Calculated properties

Q: What does PBE+rVV10L give for LuCuSn [P63mc] (-1.6% biaxial strain in the (10-10) plane)?
A: The density of states within about 0.2 eV of the Fermi level is 0.157 states/eV per atom.